Computed values

* SrMoSe<sub>4</sub> in I4<sub>1</sub>/amd: PET-OMAD-S (machine-learned potential) elastic constant C<sub>11</sub> 43.82 GPa, elastic constant C<sub>12</sub> 7.90 GPa, elastic constant C<sub>13</sub> 16.62 GPa, elastic constant C<sub>33</sub> 69.04 GPa, elastic constant C<sub>44</sub> 5.79 GPa
* NbCu in P4/nmm: GGA-PBEsol (remark: doubtful: the cell is unstable against strain in DFT) elastic constant C<sub>11</sub> 149.4 GPa, elastic constant C<sub>12</sub> 219.0 GPa, elastic constant C<sub>13</sub> 135.5 GPa, elastic constant C<sub>33</sub> 283.2 GPa, elastic constant C<sub>44</sub> 59.76 GPa
* NbOs<sub>3</sub> in Pm-3m: r²SCAN (remark: doubtful) elastic constant C<sub>11</sub> 524.7 GPa
* HfTa6P4 in P-6m2: r²SCAN (remark: doubtful: the cell is unstable against strain in DFT) elastic constant C<sub>11</sub> -70.31 GPa, elastic constant C<sub>12</sub> 605.3 GPa, elastic constant C<sub>13</sub> 146.7 GPa, elastic constant C<sub>33</sub> 312.5 GPa, elastic constant C<sub>44</sub> 98.90 GPa